Simulation summary

We ran rev-vdW-DF2 on a neutral Al-site vacancy (VAl) (next to 2 Al, 4 B and 8 Ru) in Al3B2Ru4 in P4/mmm, no. 123 (36-site supercell) and found that its N(E) within ~0.4 eV of E_F is 0.430 states/eV per atom.
We ran optB88-vdW on a neutral Zn-site vacancy (VZn) (next to 6 Al, 4 Ti and 2 Zn) in Al3Ti2Zn3 in Pmmm, no. 47 (32-site supercell) (remark: doubtful: the average over energy may be far from the value at the Fermi level itself, and can even change the other way) and found that its N(E) within ~0.4 eV of E_F is 0.414 states/eV per atom.
When In3Sb3Sc10 in P-62m, no. 189 is calculated with DFT-PBEsol, the N(E) within ~0.4 eV of E_F is 0.850 states/eV per atom.
When HgSe6Sn5 in C2/m, no. 12 is calculated with DFT-r2SCAN, the N(E) within ~0.4 eV of E_F is 0.237 states/eV per atom.
When a Ti-on-vanadium substitution (Ti_V) in MnMoV2 in Fm-3m, no. 225 (6.25% Ti doping) is calculated with DFT (LDA), the N(E) within ~0.4 eV of E_F is 0.650 states/eV per atom.
We ran DFT-r2SCAN on a neutral Ge-on-Se antisite (GeSe) in GeLaSeY in R3m, no. 160 (28-site supercell) and found that its N(E) within ~0.4 eV of E_F is 0.456 states/eV per atom.
When C2Sc3 in P-3m1, no. 164 is calculated with DFT-r2SCAN, the N(E) within ~0.4 eV of E_F is 0.347 states/eV per atom.
When a neutral Sn-site vacancy (VSn) in NiPtScSn in F-43m, no. 216 (32-site supercell) is calculated with r²SCAN+rVV10, the N(E) within ~0.4 eV of E_F is 0.559 states/eV per atom.
When a neutral Rh vacancy (12-fold site) in ZrRh5P in P4/mmm (28-atom cell) is calculated with DFT-r2SCAN, the N(E) within ~0.4 eV of E_F is 0.748 states/eV per atom.
When a neutral O interstitial (O_i) in AuPd2Sn in P4/mmm, no. 123 (32-site supercell) is calculated with DFT-r2SCAN, the N(E) within ~0.4 eV of E_F is 0.387 states/eV per atom.
We ran DFT-r2SCAN on a Pd-on-Nb substitution (PdNb) in NbS in P3m1, no. 156 (1 of 18 replaced) and found that its N(E) within ~0.4 eV of E_F is 0.527 states/eV per atom.
When Au5Sn2Sb2 in C2/m is calculated with DFT-HSE06, the N(E) within ~0.4 eV of E_F is 0.329 states/eV per atom.